formula & symmetry & theory & result \\
\hline
Sc3Cu3GeSi2 & P-62m & DFT (r2SCAN) & ε_2^inter(0.5 eV) 13; ε_2^inter(0.75 eV) 20; ε_2^inter(1 eV) 30; ε_2^inter(1.25 eV) 26; ε_2^inter(1.5 eV) 24; ε_2^inter(2 eV) 20 \\
Na2LaSmS4 & P2/m & DFT (r2SCAN) & heat of formation -2.12 eV per atom \\
Hf4SbAs2P & P-6m2 & DFT (r2SCAN) & worst-axis resistivity scaling figure of merit ρ_0 × λ 64.4 ×10⁻¹⁶ Ω m² \\
RbK2YbV2O8 & P-3m1 & DFT (r2SCAN) & heat of formation -2.73 eV per atom \\
MgPtCl6 & C2/m & r2SCAN+rVV10 & electron effective mass along [101] 1.2 m_0; m_e*[010] 3.4 m_0; electron effective mass along [10−1] 3.6 m_0 \\
RbK2Mn2F7 & I4/mmm & r2SCAN+U & Bader partial charge averaged over Rb sites 0.90 e; Bader partial charge averaged over K sites 0.89 e; Bader partial charge averaged over Mn sites 1.63 e; Bader partial charge averaged over F sites -0.85 e \\
V4Rh5Pt4 & I4/m & DFT (r2SCAN) & logarithmic derivative of the magnetic moment with respect to volume 5.31; bulk modulus under hydrostatic loading 252 GPa \\
Mn2Ga2Sn & C2/m & DFT (r2SCAN) & Bader partial charge averaged over Mn sites 0.29 e; Bader partial charge averaged over Ga sites -0.15 e; Bader partial charge averaged over Sn sites -0.28 e \\
Nb5Cu4Si4 & I4/m & DFT (r2SCAN) & ε_2^inter(0.5 eV) 53; ε_2^inter(0.75 eV) 42; ε_2^inter(1 eV) 37; ε_2^inter(1.25 eV) 35; ε_2^inter(1.5 eV) 28; ε_2^inter(2 eV) 20 \\
Sn2WF8 & C2/m & r2SCAN+U+rVV10 & Bader partial charge averaged over Sn sites 1.66 e; Bader partial charge averaged over W sites 2.77 e; Bader partial charge averaged over F sites -0.76 e \\
Eu2PdH6 & I4/mmm & DFT (r2SCAN) & closest Pd–H contact distance 1.70 angstrom; closest Eu–H contact distance 2.35 angstrom \\
Ba4RhI2Cl & P2/m & r2SCAN+rVV10 & Re ε_r at 633 nm wavelength 5.2; imaginary dielectric function ε_2(633 nm) 5.4 \\